{"compound": "rhombohedral SSe₂Y₂", "space_group": "No. 160", "method": "rev-vdW-DF2", "lowest optical phonon frequency at Γ (imaginary shown as negative) [cm-1]": 60.10}
{"compound": "rhombohedral AlCu₂Sr₂", "space_group": "No. 166", "method": "PBEsol", "lowest optical phonon frequency at Γ (imaginary shown as negative) [cm-1]": 37.98}